DFT results

crystal  symmetry  theory  hole effective mass mh* at 3° from [010] [m₀]  effective mass of holes at 16° to the ab-plane normal [m₀]
triclinic C₃H₁₁N₆O₃PS₂  P1̄, triclinic  r²SCAN+rVV10  5.2  9.7